K2NaInP2 (#15), S substitutional on P, 1 out of 8 by MACE-MPA-0 (machine-learned potential) => substitution energy -1.14 eV
Au5Cu (#189), Zn substitutional on Au (next to 9 Au and 3 Cu), 1 out of 30 by GGA-PBEsol (remark: doubtful) => substitution energy -0.65 eV